Calculated properties

PBE+D3(BJ) gives CuPt-ordered InGaAs2 (R3m) a lowest optical phonon frequency at Γ (imaginary shown as negative) of 47.31 cm⁻¹.